DFT results

According to HISS, an O vacancy with added H near the SiO2/Si(001) interface (distance from interface 1 into the amorphous SiO2: 5.3 Å) (remark: one site in one model; shallow levels aren't counted) has a charge state of lowest formation energy with EF at the silicon valence band edge of 1 e and a q(EF = EC), Si of 0.00 e.